First-principles data

Within PBEsol ΔSCF on r²SCAN+rVV10 geometries, a surface Al atom (bonded to 5 O, and to O of the adsorbate; 0.2 Å below the adsorbate-free surface's top heavy atom; Al-O 1.80 to 2.09 Å, Al-adsorbate O 1.85 Å) beside reacted acetylacetone (enol) (split into C5H7O2 (on Al) and H (on O)) on bare α-Al2O3(1-102) (coverage 0.82 per nm²) (remark: other products may be lower) is found to have an Al 2p3/2 binding energy shift relative to the substrate peak of -0.07 eV.